With RPBE, we obtain for Rb2PtF6 (P-3m1) (on the lattice of K2PtF6) a theoretical E_g of 2.61 eV.

With GFN1-xTB (tight binding), we obtain for tetragonal ordered InP₀.₅As₀.₅ (P4̄m2, #115) (remark: without LO-TO splitting) a highest Γ-point phonon frequency of 326 cm⁻¹.

Calculations on monoclinic ordered Si₀.₅Ge₀.₂₅Sn₀.₂₅ (Cm, #8) (-2.4% [100] uniaxial strain) with LDA yield a unit-cell parameter a of 20.63 Å, a b of 4.012 Å, a unit cell dimension c of 7.088 Å, a density of 4.439 g/cc, a mean NN distance of 2.411 Å and a min. Ge–1NN distance of 2.414 Å.

With WC, we obtain for In2GaAlO6 (R3) (+0.8% biaxial strain in the (0001) plane) (remark: doubtful) a directionally averaged hole effective mass (harmonic mean) of 2.078 m0.